Calculated properties

| compound | symmetry | case | theory | result |
|---|---|---|---|---|
| ScZrZn3 | - | (010) film, about 13 Å thick (on the ordered crystal's own axes), with Er for the outermost Sc | PBEsol | average nearest-neighbour interatomic distance 2.648 Å; thickness t measured between outermost atomic centres 11.26 Å; nearest-neighbour distance from a substitution site to the rest of the slab 2.958 Å |
| LaTeSe2O | #129 | (100) surface, 6.2 Å thick film | r²SCAN | average nearest-neighbour interatomic distance 2.493 Å; vertical distance between the film's topmost and bottommost nuclei 4.278 Å; shortest interatomic contact 2.284 Å |
| InLiK2As2 | #64 | (110) surface, 4.9 Å thick film | HSE06 | average nearest-neighbour interatomic distance 2.818 Å; vertical distance between the film's topmost and bottommost nuclei 4.270 Å; shortest interatomic contact 2.492 Å |
| AlMnSi | #62 | (010) surface, 6.0 Å thick film | PBEsol | average nearest-neighbour interatomic distance 2.448 Å; vertical distance between the film's topmost and bottommost nuclei 4.805 Å; shortest interatomic contact 2.422 Å |